* monoclinic H₆IKN₂ in C2/c, monoclinic: r2SCAN+rVV10 electrons per atom (filled shells, K 3p) 6.0, band centre from the valence band top (filled shells, K 3p) -12.23 eV, electrons per atom (filled shells, N 2p) 4.3, band centre from the valence band top (filled shells, N 2p) -4.56 eV, electrons per atom (filled shells, H 1s) 0.5, band centre from the valence band top (filled shells, H 1s) -6.34 eV
* hexagonal Sc-Hf-Zr compound ScHf₂Zr₃ in P6̄2m, hexagonal: r²SCAN electrons per atom (filled shells, Sc 3d) 1.8, band centre from the Fermi level (filled shells, Sc 3d) -1.25 eV, electrons per atom (filled shells, Hf 5d) 3.1, band centre from the Fermi level (filled shells, Hf 5d) -1.37 eV, electrons per atom (filled shells, Zr 4d) 3.1, band centre from the Fermi level (filled shells, Zr 4d) -1.41 eV
* Fe5Pt in Cmmm: r²SCAN electrons per atom (filled shells, Fe 3d) 6.7, band centre from the Fermi level (filled shells, Fe 3d) -2.75 eV, electrons per atom (filled shells, Pt 5d) 9.0, band centre from the Fermi level (filled shells, Pt 5d) -4.60 eV
* cubic Fe₂CrGe (iron chromium germanide) in F4̄3m, cubic: r²SCAN electrons per atom (filled shells, Fe 3d) 6.8, band centre from the Fermi level (filled shells, Fe 3d) -2.91 eV, electrons per atom (filled shells, Cr 3d) 5.2, band centre from the Fermi level (filled shells, Cr 3d) -2.82 eV, electrons per atom (filled shells, Ge 4s) 1.4, band centre from the Fermi level (filled shells, Ge 4s) -10.22 eV
* triclinic C₁₉H₁₅NO₄ in P1̄, triclinic: r2SCAN+rVV10 electrons per atom (filled shells, C 2p) 2.7, band centre from the valence band top (filled shells, C 2p) -5.07 eV, electrons per atom (filled shells, H 1s) 0.7, band centre from the valence band top (filled shells, H 1s) -5.58 eV, electrons per atom (filled shells, O 2p) 4.5, band centre from the valence band top (filled shells, O 2p) -3.74 eV
* cubic AlAsTe in P2₁3, cubic: r²SCAN electrons per atom (filled shells, Al 3p) 1.9, electrons per atom (filled shells, As 4s) 1.6, band centre from the valence band top (filled shells, As 4s) -10.91 eV, electrons per atom (filled shells, As 4p) 3.6, band centre from the valence band top (filled shells, As 4p) -3.21 eV, electrons per atom (filled shells, Te 5s) 1.7
* monoclinic NaTl₃Np₂Te₆ (sodium thallium neptunium telluride) in C2/m, monoclinic: r2SCAN+rVV10 electrons per atom (filled shells, Te 5s) 1.7, band centre from the valence band top (filled shells, Te 5s) -10.20 eV, electrons per atom (filled shells, Te 5p) 4.4, band centre from the valence band top (filled shells, Te 5p) -1.67 eV
* monoclinic Tl₂SrV₃F₁₂ (thallium strontium vanadium fluoride) in C2/m, monoclinic: r2SCAN+U electrons per atom (filled shells, Tl 6s) 1.9, band centre from the Fermi level (filled shells, Tl 6s) -5.04 eV, electrons per atom (filled shells, Tl 6p) 0.4, band centre from the Fermi level (filled shells, Tl 6p) -6.08 eV, electrons per atom (filled shells, V 3d) 3.1, band centre from the Fermi level (filled shells, V 3d) -2.96 eV
* C8H18N8O4S2 in P21/c: r2SCAN+rVV10 electrons per atom (filled shells, C 2p) 2.1, band centre from the valence band top (filled shells, C 2p) -5.72 eV, electrons per atom (filled shells, H 1s) 0.5, band centre from the valence band top (filled shells, H 1s) -7.17 eV, electrons per atom (filled shells, O 2p) 4.7, band centre from the valence band top (filled shells, O 2p) -3.07 eV
* trigonal Pd-Ga-Al compound Pd₂GaAl₂ in P3̄m1, trigonal: r²SCAN electrons per atom (filled shells, Pd 4d) 9.3, band centre from the Fermi level (filled shells, Pd 4d) -4.20 eV, electrons per atom (filled shells, Ga 4s) 1.1, band centre from the Fermi level (filled shells, Ga 4s) -7.19 eV, electrons per atom (filled shells, Ga 4p) 2.1, band centre from the Fermi level (filled shells, Ga 4p) -3.99 eV
* monoclinic CsEuTaS₄ (cesium europium tantalum sulfide) in P2₁/m, monoclinic: r2SCAN+rVV10 electrons per atom (filled shells, S 3p) 4.6, band centre from the valence band top (filled shells, S 3p) -3.78 eV
* hexagonal Ca-Y-Pt-In compound CaYPt₄In₂ in P6̄m2, hexagonal: r²SCAN electrons per atom (filled shells, In 5p) 2.1, band centre from the Fermi level (filled shells, In 5p) -3.49 eV
* Heusler Pd₂SnYb: r²SCAN electrons per atom (filled shells, Yb 5d) 2.0, band centre from the Fermi level (filled shells, Yb 5d) -3.53 eV, electrons per atom (filled shells, Yb 4f) 13.6, band centre from the Fermi level (filled shells, Yb 4f) -0.82 eV, electrons per atom (filled shells, Pd 4d) 9.3, band centre from the Fermi level (filled shells, Pd 4d) -3.16 eV
* orthorhombic Np-Ga compound NpGa₄ in Imma, orthorhombic: r²SCAN electrons per atom (filled shells, Np 6d) 2.8, band centre from the Fermi level (filled shells, Np 6d) -2.95 eV, electrons per atom (filled shells, Np 5f) 4.1, band centre from the Fermi level (filled shells, Np 5f) -1.09 eV, electrons per atom (filled shells, Ga 4s) 1.0, band centre from the Fermi level (filled shells, Ga 4s) -6.07 eV
* monoclinic Mg₃Zr₂NbN₆ (magnesium zirconium niobium nitride) in C2/m, monoclinic: r²SCAN electrons per atom (filled shells, Zr 4d) 2.2, band centre from the Fermi level (filled shells, Zr 4d) -4.88 eV, electrons per atom (filled shells, Nb 4d) 3.1, band centre from the Fermi level (filled shells, Nb 4d) -4.86 eV, electrons per atom (filled shells, N 2p) 4.4, band centre from the Fermi level (filled shells, N 2p) -4.34 eV
* monoclinic C₈H₂₀N₁₀Ni in P2₁/c, monoclinic: r2SCAN+rVV10 electrons per atom (filled shells, H 1s) 0.6, band centre from the valence band top (filled shells, H 1s) -7.17 eV